Calculations on tetragonal AgCuHgGeTe₄ (I4̄) with r2SCAN+rVV10 yield a C11 of 66.6 GPa, a C12 of 43.0 GPa, a C13 of 43.8 GPa, a C33 of 60.7 GPa, a C44 of 25.1 GPa and a C66 of 23.6 GPa.
Calculations on triclinic Zr₃V₄Fe₂ (P1̄) with DFT-r2SCAN yield a C45 of -4.2 GPa, a C46 of 6.6 GPa and a C56 of -4.4 GPa.
Calculations on C12H32N2O20P4Sn6 (P-1) with r2SCAN+rVV10 shifted to the HSE06 gap yield a RI (long-wavelength limit) of 1.76, an ion-clamped dielectric constant of 3.11, a refractive index at 589 nm of 1.80, a birefringence in the long-wavelength limit of 0.021, an optical birefringence at 589 nm of 0.028 and an Abbe number of 29.
With r2SCAN+rVV10 shifted to the HSE06 gap, we obtain for orthorhombic C₂H₆AlBr₃Te (Pbcm) an energy at which direct absorption first reaches 1 per micrometre of 4.80 eV, a calculated excess of the optical onset over the energy gap of 0.19 eV, an energy at which direct absorption first reaches 10 per micrometre of 5.54 eV, a direct optical absorption coefficient α at λ = 589 nm of 0.00 per μm and a limiting efficiency of a 0.5-micrometre-thick solar cell based on the direct absorption spectrum of 0.0 %.
Calculations on orthorhombic Sc₆Co₂Ge (Immm) with DFT-r2SCAN yield an atomic volume of 19 Å³/atom.
With r2SCAN+rVV10, we obtain for triclinic C₆H₅IN₂O₂ (P1̄) an elastic shear modulus of 6.2 GPa, a modulus of elasticity in tension of 16.5 GPa, a Poisson's coefficient ν of 0.32, a crystallographic density Dx of 2.42 g/cc, a bulk modulus of elasticity of 13.7 GPa and a universal anisotropic index of 7.1.
Calculations on cubic LiTl₂AlF₆ (Fm3̄m) with DFT-r2SCAN yield an energy spacing of the two uppermost valence bands of 0.00 eV.
With DFT-r2SCAN, we obtain for tetragonal AcC₂ (I4/mmm) an optical reflectivity R at 450 nm of 37 %, an optical reflectivity R at 550 nm of 81 %, an optical reflectivity R at 633 nm of 87 % and an optical reflectivity R at 650 nm of 87 %.
Calculations on the 119Sn Mössbauer spectrum of Ca2Pd4AlSn3 (P-4m2) with DFT-r2SCAN yield a mean isomer shift δ with respect to CaSnO₃ or SnO₂ of 1.75 mm/s.
Calculations on La4YSe5 (I4/mmm) with r2SCAN+rVV10 yield an E_f of -2.2 eV atom⁻¹.
Calculations on orthorhombic Sc₆NiPt₅ (Cmmm) with DFT-r2SCAN yield a dip position in the reflection spectrum of 430 nm and a reflectivity at the dip wavelength of 21 %.
With DFT-r2SCAN, we obtain for ScNiRhAu (Pmmm) a worst-axis resistivity scaling figure of merit ρ0 × λ of 13.4 ×10⁻¹⁶ Ω m² and a transport spin polarization Pt of -10 %.
With DFT-r2SCAN, we obtain for Ir9In5B4 (P-62m) an imaginary part of the interband dielectric function at 0.5 eV of 62, an imaginary part of the interband dielectric function at 0.75 eV of 34, an imaginary part of the interband dielectric function at 1 eV of 27, an imaginary part of the interband dielectric function at 1.25 eV of 24, an imaginary part of the interband dielectric function at 1.5 eV of 21 and an imaginary part of the interband dielectric function at 2 eV of 19.
Calculations on cubic MgWRu₂ (Fm3̄m) with DFT-r2SCAN yield an ε1 at 633 nm of 26 and an imaginary permittivity ε″ at 633 nm of 33.
Calculations on Mg(BF4)F (C2/c) with DFT-r2SCAN yield a compression modulus of 34 GPa.
With DFT-r2SCAN, we obtain for La2RuIr3As4 (P-4m2) a number of 5d electrons per iridium atom in filled states of 7.9, a centroid of the occupied Ir 5d PDOS (EF = 0) of -3.30 eV, a number of 4s electrons per arsenic atom in filled states of 1.5, a centroid of the occupied As 4s PDOS (EF = 0) of -12.23 eV, a number of 4p electrons per arsenic atom in filled states of 3.4 and a centroid of the occupied As 4p PDOS (EF = 0) of -4.77 eV.
With DFT-r2SCAN, we obtain for orthorhombic Sr₂Pd₆InP (Pmmn) a Sr 4d partial density of states at the Fermi level per eV per Sr atom of 0.19, a Pd 4d partial density of states at the Fermi level per eV per Pd atom of 0.25, an In 5s partial density of states at the Fermi level per eV per In atom of 0.007, an In 5p partial density of states at the Fermi level per eV per In atom of 0.60 and a P 3p partial density of states at the Fermi level per eV per P atom of 0.63.
Calculations on CuS3O9 (Cc) with DFT-r2SCAN yield a ΔE_hull of 29 meV per atom, a cohesive energy (E_coh) of 4.09 eV atom⁻¹ and a crystallographic density Dx of 2.85 g/cc.
With r2SCAN+rVV10, we obtain for rhombohedral Ca₄MgTe₅ (R3̄m) a conduction-band effective mass of 0.41 m₀.
Calculations on monoclinic KTlBa₂F₈ (P2/m) with DFT-r2SCAN yield an average QTAIM charge of K of 0.90 e, an average QTAIM charge of Tl of 1.95 e, an average QTAIM charge of Ba of 1.72 e and an average QTAIM charge of F of -0.79 e.
With r2SCAN+rVV10 shifted to the HSE06 gap, we obtain for CsTlNbBr6 (C2/c) a calculated excess of the optical onset over the energy gap of 0.15 eV, an energy at which direct absorption first reaches 10 per micrometre of 3.27 eV, a direct optical absorption coefficient α at λ = 589 nm of 0.00 per μm and a limiting efficiency of a 0.5-micrometre-thick solar cell based on the direct absorption spectrum of 11.4 %.
With DFT-r2SCAN, we obtain for tetragonal Hf₂MnSi₂ (P4/mbm) an elastic shear modulus of 101 GPa, a modulus of elasticity in tension of 245 GPa, a Poisson's coefficient ν of 0.21, a crystallographic density Dx of 9.51 g/cc, a bulk modulus of elasticity of 141 GPa and a universal anisotropic index of 0.62.
With DFT-r2SCAN, we obtain for tetragonal SrRu₂Al₂B (P4/mmm) a mean Bader atomic volume of strontium of 18.1 Å^3, a mean Bader atomic volume of ruthenium of 23.5 Å^3, a mean Bader atomic volume of aluminum of 13.7 Å^3 and a mean Bader atomic volume of boron of 9.7 Å^3.
With DFT-r2SCAN, we obtain for Y2Mn2Co15 (R-3m) a number of 4d electrons per yttrium atom in filled states of 2.3, a centroid of the occupied Y 4d PDOS (EF = 0) of -2.71 eV, a number of 3d electrons per manganese atom in filled states of 5.7, a centroid of the occupied Mn 3d PDOS (EF = 0) of -2.55 eV, a number of 3d electrons per cobalt atom in filled states of 7.8 and a centroid of the occupied Co 3d PDOS (EF = 0) of -2.73 eV.